First-principles data

* In$_{2}$BiS (P4/mmm): PET-OMat-S (machine-learned potential) c$_{44}$ 13.11 GPa, Voigt-Reuss-Hill Poisson ratio ν$_{VRH}$ 0.320, longitudinal sound velocity v$_{l}$ (polycrystalline) 3.297 km/s, aggregate shear-wave velocity V$_{S}$ 1.696 km/s, Debye temperature from elastic constants 186.9 K
* Fe7Pt2Pd5 (P4/mmm): PET-OMat-S (machine-learned potential) c$_{44}$ 100.5 GPa, Voigt-Reuss-Hill Poisson ratio ν$_{VRH}$ 0.279, longitudinal sound velocity v$_{l}$ (polycrystalline) 4.786 km/s, aggregate shear-wave velocity V$_{S}$ 2.650 km/s, Debye temperature from elastic constants 366.0 K
* In$_{3}$Ga$_{3}$PAs$_{5}$ (R3): MACE-MPA-0 (machine-learned potential) c$_{44}$ 23.11 GPa, Voigt-Reuss-Hill Poisson ratio ν$_{VRH}$ 0.293, Vickers hardness (empirical model) 3.959 GPa, longitudinal sound velocity v$_{l}$ (polycrystalline) 4.218 km/s, aggregate shear-wave velocity V$_{S}$ 2.280 km/s, Debye temperature from elastic constants 254.7 K
* MnFe$_{2}$PdPt$_{2}$ (P4mm): MACE-MPA-0 (machine-learned potential) (remark: not the ground state) c$_{44}$ 103.9 GPa, Voigt-Reuss-Hill Poisson ratio ν$_{VRH}$ 0.323, longitudinal sound velocity v$_{l}$ (polycrystalline) 4.649 km/s, aggregate shear-wave velocity V$_{S}$ 2.376 km/s, Debye temperature from elastic constants 326.2 K
* ordered Si$_{0.5}$Ge$_{0.5}$ (P-6m2): MACE-MPA-0 (machine-learned potential) c$_{44}$ 40.82 GPa, Voigt-Reuss-Hill Poisson ratio ν$_{VRH}$ 0.262, Vickers hardness (empirical model) 7.051 GPa, longitudinal sound velocity v$_{l}$ (polycrystalline) 6.147 km/s, aggregate shear-wave velocity V$_{S}$ 3.492 km/s, Debye temperature from elastic constants 413.5 K
* TiV3In2B2 (P3m1): SevenNet-0 (machine-learned potential) c$_{44}$ 46.62 GPa, Voigt-Reuss-Hill Poisson ratio ν$_{VRH}$ 0.328, longitudinal sound velocity v$_{l}$ (polycrystalline) 5.247 km/s, aggregate shear-wave velocity V$_{S}$ 2.654 km/s, Debye temperature from elastic constants 362.4 K
* Pd$_{3}$Si (Pm-3m), using the Ni$_{3}$Si cell parameters: GGA-PBEsol c$_{44}$ 320.5 GPa, Voigt-Reuss-Hill Poisson ratio ν$_{VRH}$ 0.363, longitudinal sound velocity v$_{l}$ (polycrystalline) 8.768 km/s, aggregate shear-wave velocity V$_{S}$ 4.063 km/s, Debye temperature from elastic constants 624.9 K
* TiMoCo$_{10}$ (R-3): EAM (force field) c$_{44}$ 43.50 GPa, Voigt-Reuss-Hill Poisson ratio ν$_{VRH}$ 0.385, longitudinal sound velocity v$_{l}$ (polycrystalline) 5.034 km/s, aggregate shear-wave velocity V$_{S}$ 2.177 km/s, Debye temperature from elastic constants 319.5 K
* NaAc$_{2}$FeS$_{6}$ (Fm-3m): GGA-PBEsol c$_{44}$ 2.96 GPa, largest on-site spin moment 1.874 Bohr magnetons, Voigt-Reuss-Hill Poisson ratio ν$_{VRH}$ 0.437
* CoAu$_{2}$Ga$_{2}$ (P3m1): r2SCAN meta-GGA (remark: doubtful) c$_{44}$ 21.27 GPa, Voigt-Reuss-Hill Poisson ratio ν$_{VRH}$ 0.389, longitudinal sound velocity v$_{l}$ (polycrystalline) 3.435 km/s, aggregate shear-wave velocity V$_{S}$ 1.463 km/s, Debye temperature from elastic constants 191.8 K
* TaPd$_{2}$Ni (I4/mmm): PET-OMat-S (machine-learned potential) c$_{44}$ 103.7 GPa, Voigt-Reuss-Hill Poisson ratio ν$_{VRH}$ 0.329, longitudinal sound velocity v$_{l}$ (polycrystalline) 5.043 km/s, aggregate shear-wave velocity V$_{S}$ 2.547 km/s, Debye temperature from elastic constants 348.5 K
* CaBiPO$_{6}$ (P312): SevenNet-0 (machine-learned potential) c$_{44}$ 37.75 GPa, Voigt-Reuss-Hill Poisson ratio ν$_{VRH}$ 0.317, longitudinal sound velocity v$_{l}$ (polycrystalline) 5.563 km/s, aggregate shear-wave velocity V$_{S}$ 2.879 km/s, Debye temperature from elastic constants 409.7 K
* ZrCo$_{5}$Al$_{2}$ (R-3m): MACE-MPA-0 (machine-learned potential) c$_{44}$ 55.65 GPa, Voigt-Reuss-Hill Poisson ratio ν$_{VRH}$ 0.347, longitudinal sound velocity v$_{l}$ (polycrystalline) 6.313 km/s, aggregate shear-wave velocity V$_{S}$ 3.059 km/s, Debye temperature from elastic constants 438.3 K
* Zn$_{6}$S$_{3}$Se$_{2}$Te (R3m): Stillinger-Weber (force field) c$_{44}$ 28.41 GPa, Voigt-Reuss-Hill Poisson ratio ν$_{VRH}$ 0.332, longitudinal sound velocity v$_{l}$ (polycrystalline) 5.383 km/s, aggregate shear-wave velocity V$_{S}$ 2.698 km/s, Debye temperature from elastic constants 319.2 K
* Ti$_{7}$Sn (I4/mmm), using the V$_{7}$Sn cell parameters: MACE-MPA-0 (machine-learned potential) c$_{44}$ 69.19 GPa, Voigt-Reuss-Hill Poisson ratio ν$_{VRH}$ 0.400, longitudinal sound velocity v$_{l}$ (polycrystalline) 6.672 km/s, aggregate shear-wave velocity V$_{S}$ 2.724 km/s, Debye temperature from elastic constants 378.5 K
* La$_{2}$Co$_{3}$RuGe$_{4}$ (P-4m2): PET-OMat-S (machine-learned potential) c$_{44}$ 67.63 GPa, Voigt-Reuss-Hill Poisson ratio ν$_{VRH}$ 0.296, longitudinal sound velocity v$_{l}$ (polycrystalline) 4.675 km/s, aggregate shear-wave velocity V$_{S}$ 2.517 km/s, Debye temperature from elastic constants 320.3 K
* Sc$_{4}$SbS$_{3}$ (I4/mmm): MACE-MPA-0 (machine-learned potential) c$_{44}$ 34.42 GPa, Voigt-Reuss-Hill Poisson ratio ν$_{VRH}$ 0.246, longitudinal sound velocity v$_{l}$ (polycrystalline) 5.908 km/s, aggregate shear-wave velocity V$_{S}$ 3.431 km/s, Debye temperature from elastic constants 418.9 K
* Ta$_{3}$Ti$_{3}$Ir$_{2}$ (R32): MACE-MPA-0 (machine-learned potential) c$_{44}$ 52.06 GPa, Voigt-Reuss-Hill Poisson ratio ν$_{VRH}$ 0.385, longitudinal sound velocity v$_{l}$ (polycrystalline) 4.515 km/s, aggregate shear-wave velocity V$_{S}$ 1.956 km/s, Debye temperature from elastic constants 259.3 K
* In$_{4}$NAsP$_{2}$ (P3m1): PET-OMat-S (machine-learned potential) c$_{44}$ 25.74 GPa, Voigt-Reuss-Hill Poisson ratio ν$_{VRH}$ 0.298, Vickers hardness (empirical model) 4.306 GPa, longitudinal sound velocity v$_{l}$ (polycrystalline) 4.375 km/s, aggregate shear-wave velocity V$_{S}$ 2.347 km/s, Debye temperature from elastic constants 268.8 K
* NiRuF$_{6}$ (P312): PET-OMat-S (machine-learned potential) c$_{44}$ 44.57 GPa, Voigt-Reuss-Hill Poisson ratio ν$_{VRH}$ 0.277, longitudinal sound velocity v$_{l}$ (polycrystalline) 4.769 km/s, aggregate shear-wave velocity V$_{S}$ 2.649 km/s, Debye temperature from elastic constants 381.5 K
* Sc$_{2}$PtGa (P4/mmm): MACE-MPA-0 (machine-learned potential) c$_{44}$ 55.18 GPa, Voigt-Reuss-Hill Poisson ratio ν$_{VRH}$ 0.317, longitudinal sound velocity v$_{l}$ (polycrystalline) 4.250 km/s, aggregate shear-wave velocity V$_{S}$ 2.198 km/s, Debye temperature from elastic constants 277.2 K
* ordered TiCoCuIn$_{0.5}$Al$_{0.5}$ (P-4m2): SevenNet-l3i5 (machine-learned potential) c$_{44}$ 52.05 GPa, Voigt-Reuss-Hill Poisson ratio ν$_{VRH}$ 0.393, longitudinal sound velocity v$_{l}$ (polycrystalline) 5.039 km/s, aggregate shear-wave velocity V$_{S}$ 2.114 km/s, Debye temperature from elastic constants 297.4 K
* ordered Sr$_{3}$Si$_{0.5}$Ge$_{0.5}$O (P4/mmm): SevenNet-l3i5 (machine-learned potential) c$_{44}$ 21.43 GPa, Voigt-Reuss-Hill Poisson ratio ν$_{VRH}$ 0.249, longitudinal sound velocity v$_{l}$ (polycrystalline) 4.093 km/s, aggregate shear-wave velocity V$_{S}$ 2.365 km/s, Debye temperature from elastic constants 263.0 K
* SrAg$_{2}$S$_{2}$ (P-3m1): PET-OMAD-S (machine-learned potential) c$_{44}$ 22.17 GPa, Voigt-Reuss-Hill Poisson ratio ν$_{VRH}$ 0.328, longitudinal sound velocity v$_{l}$ (polycrystalline) 4.089 km/s, aggregate shear-wave velocity V$_{S}$ 2.070 km/s, Debye temperature from elastic constants 249.4 K